Calculated properties

heavily Hf-doped In2O3 (Ia-3) with 3.12% substitution on the In sublattice (9.5×10²⁰ cm⁻³) (ordered neutral dopants, site CN = 6 (O neighbors), undoped-host lattice (r2SCAN), site sym. 2, w/o SOC) was studied in HSE06 on r2SCAN geometries (remark: not checked against measurements; another form is close in energy, and other methods may prefer it), where its rms electron–defect scattering matrix element of the dopant multiplied by supercell volume Ω, for q = 0.62 Å⁻¹ at 1.21 eV from the conduction band edge equals 35 eV Å³. Within r2SCAN+rVV10, a C atom (in C2H6In; bonded to 3 H and In; one of 2 alike) of reacted InMe3 (split into C2H6In (on As) and CH3 (on Ga)) on bare GaAs (110) substrate (surface coverage 0.74 nm⁻²) (remark: other products may be lower) is found to have a C–H bond length of 1.09 Å, a C–In bond length of 2.16 Å and a z − z(top heavy atom of the adsorbate-free surface) of 2.0 Å.